| crystal | space group | theory | result |
|---|---|---|---|
| ordered RbLiCdSe1.5S0.5 | C2, No. 5 | DFT (r2SCAN) | hole effective mass (harmonic mean over directions) 0.708 mₑ; maximum zone-centre vibrational frequency of the computational cell 345.3 1/cm; RbLiCdS2–RbLiCdSe2 mixing energy (I-4m2 endmembers as reference) 2.436 meV atom⁻¹ |
| ordered Ta0.5Nb0.5MoP2 | Amm2, No. 38 | DFT (r2SCAN) | cell parameter a 3.276 Å; unit-cell edge length b 6.490 Å; lattice parameter c 11.39 Å; density ρ 8.084 g/cm³; average distance from each atom to its closest neighbor 2.475 Å |